CaAg2Ga2 (space group P4/nmm) by WC -> average DOS within approximately ±0.2 eV of the Fermi level 0.446 states/eV per atom
(0 0 1)-oriented Ru$_{2}$W surface (space group I4$_{1}$/amd, #141), film 5.9 angstroms in thickness by WC -> average DOS within approximately ±0.2 eV of the Fermi level 1.188 states/eV per atom
K3WS4 (space group I-43m), (001) surface, 19.0 Å film by HSE (remark: doubtful: it includes the strain energy of another functional's geometry) -> surface energy σ 0.2 J/m²
(0 0 1)-oriented Al$_{4}$Cr surface (space group I4/m, #87), film 10.3 angstroms in thickness by GGA-PBEsol (remark: doubtful) -> magnetic moment 0.2 μ_B/atom
(10$\bar{1}$0)-oriented Ag$_{2}$CrO$_{2}$ surface (space group P$\bar{3}$m1, #164), film 7.6 angstroms in thickness by MS-B86bl -> magnetic moment 0.5 μ_B/atom
MnCo2Ga4 (space group P4/mmm), neutral Mn vacancy, 28-atom cell, from the pure elements by SevenNet-l3i5 (machine-learned potential) -> ΔE$_{f}$ 0.0 eV
La$_{4}$N$_{2}$Se$_{3}$ (space group C2/c, #15), Sb$_{Se}$ center (14-fold site), 1/12 substitution by GGA-PBEsol -> substitution energy E$_{sub}$ 3.3 eV
PtAg2Cu3 (space group R3m) by PET-OMat-S (machine-learned potential) -> elastic modulus C$_{44}$ 33.47 GPa, Poisson's ratio (Voigt–Reuss–Hill average) 0.350, isotropic aggregate V$_{P}$ 4.104 km/s, polycrystalline transverse sound velocity 1.972 km/s, θ$_{D}$ from elastic constants 270.2 K
Ga2Al3P3Sb2 (space group Cm) by revM06 -> calculated largest E$_{g}$ near the Fermi energy 2.528 eV, calculated occupied-unoccupied gap 2.528 eV
CrCu$_{2}$S$_{4}$ (space group P$\bar{4}$2m, #111), sheet, thickness of 3 layers by HSE -> calculated min. direct gap 1.394 eV
GeO$_{8}$SrV$_{2}$ (space group P$\bar{3}$, #147), neutral Va$_{O}$ center (1-fold site), simulation box of 36 atoms by MS1 -> net μ$_{spin}$ per cell 2 Bohr magnetons, largest local magnetic moment (spin contribution) 1.254 Bohr magnetons
InGa3P2As2 (space group P3m1), neutral As vacancy (next to 4 Ga), 32-atom cell by r²SCAN -> calculated occupied-unoccupied gap 0.000 eV